## F<sub>6</sub>SnZr [P2/c, #13], native Sn interstitial (Sn<sub>i</sub>)
r²SCAN+rVV10 with HSE06 band edges results
remark: further charges may be stable
(2+/4+) thermodynamic transition level above the valence band edge: 1.28 eV
(2+/4+) thermodynamic transition level below the conduction band edge: 3.74 eV
(0/2+) thermodynamic transition level above the valence band edge: 2.94 eV
(0/2+) thermodynamic transition level below the conduction band edge: 2.09 eV
(−/0) thermodynamic transition level above the valence band edge: 3.90 eV
(−/0) thermodynamic transition level below the conduction band edge: 1.12 eV

## chalcopyrite N<sub>2</sub>SnZn, C substitutional on N (C<sub>N</sub>)
HSE06 results
(−/0) thermodynamic transition level above the valence band edge: 0.90 eV
(−/0) thermodynamic transition level below the conduction band edge: 0.28 eV

## Bi<sub>2</sub>OS<sub>2</sub> [P4/nmm, #129], F substitutional on O (F<sub>O</sub>)
r²SCAN+rVV10 with HSE06 band edges results
(0/+) thermodynamic transition level above the valence band edge: 1.28 eV
(0/+) thermodynamic transition level below the conduction band edge: 0.00 eV

## MgZn2Se3 [Cc], interstitial H
r²SCAN with HSE06 band edges results
(−/+) thermodynamic transition level above the valence band edge: 1.60 eV
(−/+) thermodynamic transition level below the conduction band edge: 1.18 eV

## alpha-Al<sub>2</sub>O<sub>3</sub>, Cl-Si pair (Cl<sub>O</sub>–Si<sub>Al</sub>)
r²SCAN results
(0/2+) thermodynamic transition level above the valence band edge: 5.32 eV
(−/0) thermodynamic transition level above the valence band edge: 6.35 eV

## anatase (O<sub>2</sub>Ti), Mg-Mg pair (Mg<sub>Ti</sub>–Mg<sub>Ti</sub>)
r²SCAN results
remark: the host may rearrange around Mg_Ti–Mg_Ti(0); the host may rearrange around Mg_Ti–Mg_Ti(-1)
(−/0) thermodynamic transition level above the valence band edge: 0.27 eV

## GeSe2 [Fdd2], Al on Ge's site, site 8a at 0 0 0
DD-RSH-CAM results
remark: further charges may be stable
(−/0) thermodynamic transition level above the valence band edge: 0.81 eV
(−/0) thermodynamic transition level below the conduction band edge: 2.20 eV

## InS<sub>2</sub>Sc [R-3m, #166], In on the S site (In<sub>S</sub>)
r²SCAN with HSE06 band edges results
remark: further charges may be stable
(−/3+) thermodynamic transition level above the valence band edge: 0.41 eV
(−/3+) thermodynamic transition level below the conduction band edge: 0.42 eV
(3−/−) thermodynamic transition level above the valence band edge: 0.71 eV
(3−/−) thermodynamic transition level below the conduction band edge: 0.12 eV